Calculated properties

According to r2SCAN+rVV10, a freestanding ZrO₂ membrane with (101) faces and 12 cation layers, derived from the polar oIII polymorph (Pca2_1) (polar axis c, bare, faces named by its polarization as cut) (remark: not checked against measurements; the film left that phase as it relaxed, and what it became depends on the search) has an interlayer spacing between cation layers 7 and 8 (numbered from the positively polarized surface) of 1.581 Å, an interlayer spacing between cation layers 8 and 9 (numbered from the positively polarized surface) of 2.088 Å, an interlayer spacing between cation layers 9 and 10 (numbered from the positively polarized surface) of 1.527 Å and an interlayer spacing between cation layers 11 and 12 (numbered from the positively polarized surface) of 1.333 Å.